Calculated properties

[HSE06 on r2SCAN+rVV10 geometries] Sr+Ta co-substituted Hf₀.₅Zr₀.₅O₂ with the tetragonal P42/nmc structure (cation-site fractions: 6.25% Sr, 12.5% Ta), 0 GPa, Hf₁₃Zr₁₃Ta₄Sr₂O₆₄ quasirandom supercell, single configuration (remark: not checked against measurements; the tetragonal cell is distorted, and is tetragonal only on average): highest occupied electronic level measured from that of the polar Pca2_1 structure, with energies lined up at the anions = 0.10 eV, E_CBM − E_CBM(polar Pca21 phase), aligned at the anions = 0.05 eV
[a mean-field microkinetic model on optB88-vdW//rev-vdW-DF2 (worse than guessing on published processes)] thermal ALD of ZrAl3 on Al-terminated D023-ZrAl3(110) from Zr(N(CH3)2)4, then Al(CH3)2Cl, then H2, doses: 10 Pa for 2 s then 100 Pa for 10 s then 100 Pa for 10 s, with 5 s purges (remark: this model missed its lab check; growth from the precursor alone may be false; the model has no sink for the precursor's carbon, so any that stays limits growth; saturation is unsure, as dense layers rebuild the surface; no growth of ZrAl3, with solid ZrC favoured; that may be false, as this functional puts deposition too far uphill): net Al atom uptake per ALD cycle at 200 °C = -0.012 atoms/nm², net Zr atom uptake per ALD cycle at 200 °C = 0.00 atoms/nm²
[DFT (LDA)] m-HfO₂ (space group P21/c) with substitutional Al at 6.25% of cation sites and H at 3.12% of anion sites, 0 GPa, Hf₃₀Al₂O₆₂H₂ quasirandom supercell, single configuration (remark: not checked against measurements): mean optical dielectric constant = 4.92
[HSE06-D3(BJ)//r2SCAN+rVV10] β-Si₃N₄(0001) slab with 6.0 NH₂ and 6.0 NH surface sites per nm², reaction N-SiH2Cl* + N → N-SiHCl* + NH (hydrogen abstraction by a radical; following N-H* + SiH2Cl2 → N-SiH2Cl* + HCl; the grafted Si is bonded to one NH of the surface), 1.50 nm² surface cell (remark: not checked against measurements): energy of reaction ΔEr (reactants and products both separated) = 0.26 eV, energy change on going from infinitely separated reactants to surface-bound products, before any desorb = 0.07 eV, desorption energy of the gas-phase product = 0.19 eV
[TASK] O interstitial near the amorphous SiO₂/amorphous InGaZnO₄ interface, 4.7 Å from interface 1 on the amorphous InGaZnO₄ side, bonds to 1 In, 1 O, 1 Zn in charge state +2 and to 1 Ga, 1 In, 1 Zn in charge state -2 (remark: one site in one model; one charge is only metastable; the glass itself may hold the carrier; not converged with the cell's size; its depth differs with its charge; the same calculation in HSE06 missed its lab check): Fermi level above the amorphous InGaZnO₄ VBM at which charge states +2 and +1 have equal formation energy = -0.45 eV
[PBEsol on r2SCAN geometries] ruthenium monosilicide (RuSi) in Pm3̄m, vacancy-mediated gold diffusion, replacing ruthenium, with a ruthenium-site vacancy as its partner (remark: not checked against measurements; may not be converged with the cell's size): impurity–vacancy binding energy (positive if attractive) = 0.52 eV
[DFT-HSE06] Zn_Hf near the a-HfO₂/a-InGa₃Zn₂O₈ interface, 1.0 Å from interface 1 in a-HfO₂, coordinated by 5 O (remark: one site in one model; this method missed its lab check): isotropic O-17 hyperfine coupling constant of the atom with the largest spin density, charge state -1 = -39.0 MHz
[HSEsol] copper(I) oxide (Cu₂O) in Pn3̄m, chlorine substituting for oxygen next to nitrogen substituting for oxygen, minimum-energy configuration at every charge state (remark: the supercell may bias an open shell's anisotropy; not checked against measurements): min. slope of formation energy vs. (001) biaxial tensile strain across orientational variants of the defect, q = +1, EF = VBM = -42 meV/%, max. slope of formation energy vs. (001) biaxial tensile strain across orientational variants of the defect, q = +1, EF = VBM = 3 meV/%, dE_f/dε for uniaxial stress ∥ [110] (ε > 0 in tension, q = +1, EF = E_VBM, min. over orientations) = -25 meV/%, maximum strain derivative of the defect formation energy over orientations, uniaxial tension along [110], charge state +1, Fermi level at the VBM = 3 meV/%
[rev-vdW-DF2] clean Si(001)-2×1, band of the bend of SiH bonded to C and two Si (mixed with the C-Si stretch of SiH2 bonded to C and Si; skeletal bend at C bonded to four Si; the highest in wavenumber of 3 such; one mode per cell) at the reacting site after the step Si2H6(g) → Si2H5* + H* (at the two atoms of one dimer (bare Si and bare C)), 2.4 nm² cell (remark: the product may have lower forms): harmonic frequency = 797 cm⁻¹
[RPBE on r2SCAN geometries] platinum dialuminide (PtAl₂) in Fm3̄m, hafnium substituting for platinum (remark: not checked against measurements): dissolution energy of Hf with elemental bulk Hf and Pt as reference states = 4.50 eV
[RPBE on r2SCAN geometries] zirconium diboride (ZrB₂) in P6/mmm, indium hopping between interstitial positions (remark: not checked against measurements; a lower path may be missing): migration energy in the (001) plane = 3.82 eV
[DFT-r2SCAN] amorphous 2:1:1 indium-gallium-zinc oxide, In atom (neighbours O at 2.15, 2.15, 2.18, 2.25 and 2.39 Å; H at 1.84 Å; nearest metal Zn at 3.22 Å; 1.84 Å from the defect) at interstitial H (charge -1; as H on metal; nearest metals In at 1.8 Å, Ga at 1.9 Å, Ga at 2.7 Å, Ga at 3.2 Å and In at 3.2 Å) (remark: such values missed their lab check, which had only other elements; a learned potential made the glass; the structure isn't a minimum in HSE06; usually not the lowest form at this charge; includes a lasting rearrangement of the glass): ¹¹⁵In NQCC (C_Q) = -122 MHz, asymmetry ηQ of the quadrupole coupling tensor = 0.50
[DD-PBE0] self-trapped holes (a peroxide at charge +2) in amorphous In-Ga-Zn oxide (In:Ga:Zn = 1:4:1) (remark: a learned potential made the glass; not checked against measurements, and a related check on crystals missed): standard deviation among valence-band-edge sites of the +2/0 charge-state transition level = 0.23 eV, SD of ε(+2/0) − E_VBM over sites at the valence band top = 0.25 eV
[optB88-vdW//rev-vdW-DF2] CCHC(CC)CC(ads) → CCHCCC(ads) + C2(ads) on mixed-terminated (Al/Ru) RuAl(110) (remark: not checked against measurements): ΔrE for separately adsorbed species = 0.21 eV
[PBEsol on rescaled r2SCAN geometries] Ta in Im-3m, free-standing 2.96 nm thick (111) film, 31 atomic layers, 300 K, current along [1-21] (remark: not checked against measurements; functionals differ widely on its moments): ballistic conductance per unit width for a Fermi level shift of -0.2 eV = 35.8 G₀/nm, ballistic conductance per unit width for a Fermi level shift of -0.1 eV = 32.6 G₀/nm, ballistic conductance per unit width for a Fermi level shift of +0.1 eV = 28.8 G₀/nm, ballistic conductance per unit width for a Fermi level shift of +0.2 eV = 27.9 G₀/nm
[dielectric-dependent r2SCAN hybrid on r2SCAN geometries] germanium (Ge) in Fd3̄m, Se dopant at an Ge lattice site, 1/2⟨110⟩{001} Lomer edge dislocation,, Burgers vector 1/2⟨110⟩, line along ⟨110⟩, glide plane (001), core structure: 5/7 ring, one defect per 16.1 Å of line (remark: the same calculation in r2SCAN missed its lab check in Si; may be much too strong, as the cell's other dislocations add to the shear; an electronic state is unsure; the crystal between the cell's cores is strongly sheared): defect–dislocation binding energy for q = +2, positive for attraction = 0.68 eV
[PBEsol on r2SCAN+rVV10 geometries] a shorted capacitor of wurtzite AlN (0001) between Pt(111) electrodes, 8 cation planes thick, fcc Pt strained to fit the film, single domain, with 1/3 O added for each outermost cation at its top interface, at the top electrode (remark: the same calculation in r2SCAN+rVV10 missed its lab check; an electrode reconstructed; an interface reacted; includes any change in the interface's bonding): change in electron barrier height on polarisation reversal (pointing away from the electrode minus towards it) = 1.08 eV
[rev-vdW-DF2] hydroxylated (1̄11) surface of monoclinic HfO₂ with 2.3 terminal OH/nm² and 2.3 bridging OH/nm², band of the O-H stretch of hydrogen-bonded OH bonded to three Hf (one mode per cell) at the reacting site after the step O-H* + O-MoO2Cl* → (O)2MoO2* + HCl (earlier: MoO2Cl2 binds at O-H and loses Cl as HCl), 1.3 nm² supercell (remark: other bonds also changed, which the equation doesn't show; the product may have lower forms): mean bond length ⟨r⟩ of the stretching bonds = 0.984 Å
[DFT-PBEsol] AlN(10-10), with one NH2 on each top Al and one H on each top N, band of the symmetric N-H stretch of hydrogen-bonded NH2 bonded to Al and Hf (one mode per cell) at the reacting site after the step N-H* + N-Hf(NH2)3* → (N)2Hf(NH2)2* + NH3 (earlier: HfCl4 binds at N-H and loses Cl as HCl, then NH3 replaces the grafted group's Cl with NH2, releasing HCl (three times)), 0.9 nm² cell (remark: the product may have lower forms): harmonic frequency = 3158 cm⁻¹
[RPBE on rescaled r2SCAN geometries] Re in P63/mmc, free-standing 4.02 nm thick (0001) film, 18 atomic layers, 300 K, current along [1-100] (remark: not checked against measurements; a lower magnetic state may have been missed): G_ball/W = 53.3 G₀/nm, Sharvin conductance per unit cross section GSh/A = 1.02 ×10¹⁵ S/m², ballistic conductance per unit area relative to bulk = 0.926, electrical conductivity normalized to the bulk value for the same constant relaxation time = 0.890
[HSE06-D3(BJ)//r2SCAN+rVV10] (1̄11) HfF₄, reaction Hf(NMe2)* + 3 F* → Hf vacancy + HfF3(NMe2)(g) at a top Hf atom (originally bonded to 6 F), surface unit cell of 1.78 nm² (remark: not checked against measurements): etch product desorption energy = 3.16 eV
[TASK] O vacancy with added H near the HfO₂/GaN(0001) interface, Ga-face (0001) GaN/a-HfO₂ interface 1, 0.8 Å into the HfO₂ (remark: one site in one model; the passivant doesn't stay bonded at the defect; includes a wider rearrangement of the stack; the same calculation in HSE06 missed its lab check): trap energy ET − EV for the +3/+1 transition, with respect to the GaN valence band = 0.86 eV
[ωB97M-V/SMD//B3LYP-D4 with no outer waters] [Zr(C₄H₄O₅)(H₂O)₅]2+ in water, distorted capped trigonal prismatic, singlet, ligand bound by 1 alcohol O and 1 carboxyl O, protonated at carboxyl O; ligand, in any protonation state: L-malate: Zr partial atomic charge (IAO) = 1.84 e, intrinsic atomic orbital charge on the L-malate ligand = -0.94 e, mean IAO charge of the aqua ligands = 0.22 e, max q_IAO(H) = 0.453 e
[r2SCAN with a full core hole] amorphous InGaZnO4 (cooled at 270 K/ps), O atom (neighbours Ga at 1.83 Å (which has 4 O), Ga at 1.93 Å (5 O), Ga at 2.08 Å (5 O)), defect-free, quenched sample 5, 1 eV broadening, energy scale calibrated to ZnO's measured peak (remark: such values missed their lab check; a learned potential made the glass): oxygen K-edge photoabsorption onset (defined by σ reaching 0.25 Mb) = 532.25 eV, O K-edge XAS intensity-weighted average energy (IWAE, 528–548 eV) = 538.78 eV, O K-edge NEXAFS peak position (1st of 3) = 534.1 eV, O K-edge NEXAFS peak energy (2nd peak out of 3) = 536.1 eV, O K-edge absorption peak energy (3rd of 3 peaks) = 539.7 eV